DFT results

r2SCAN ΔSCF gives the complex formed by substitutional Zr on the Hf site and substitutional Nb on the Hf site (Zr_Hf–Nb_Hf) in baddeleyite-type hafnium oxide (charge +1, atom: Zr with 7 O at 2.04 to 2.25 Å, part of the defect) (remark: such values missed their lab check, which had only other elements) a Zr 3d BE shift referenced to the zirconium-on-hafnium defect with charge 0 of 0.26 eV, an initial-state contribution to the Zr 3d core-level shift relative to substitutional Zr on the Hf site in charge state 0 of 0.27 eV and a final-state relaxation contribution to the Zr 3d BE shift (reference: Zr on the Hf sublattice at charge 0) of -0.01 eV.

r2SCAN ΔSCF gives a Zr atom (bonded to 7 O at 2.06 to 2.28 Å; bonded to the added O; 2.7 Å into the orthorhombic Hf0.5Zr0.5O2 from the electrode's outer plane that the polarization points towards) at interstitial O (1.9 Å into the orthorhombic Hf0.5Zr0.5O2 from the electrode's outer plane that the polarization points towards) in a stack of orthorhombic Hf₀.₅Zr₀.₅O₂ MIM structure (W(001) electrodes, O excess of 6.0 atoms/nm²) (remark: atoms' shifts narrowly missed their lab check; one small model of the interface; the stack has a lower, rebuilt form; includes a wider rearrangement of the stack; without the defect, a final state screened by an electron from the metal, up to 1 eV under the poorly screened one; a final state screened by an electron from the metal, up to 1 eV under the poorly screened one) a Zr 3d core-level shift (CLS) referenced to the same atom in the defect-free cell of -0.06 eV.

r2SCAN ΔSCF gives Ga on In's site next to Zr on In's site in bixbyite In2O3 (Ia-3) (charge +1, on the In site with 6 O at 2.18 Å and the In site with 6 O at 2.13 to 2.23 Å, atom: Zr with 6 O at 2.07 to 2.20 Å, part of the defect) (remark: such values missed their lab check, which had only other elements) a Zr 3d BE shift referenced to the zirconium-on-indium defect with charge +1 of -0.02 eV, an initial-state contribution to the Zr 3d core-level shift relative to substitutional Zr on the In site in charge state +1 of 0.00 eV and a final-state relaxation contribution to the Zr 3d BE shift (reference: Zr on the In sublattice at charge +1) of -0.02 eV.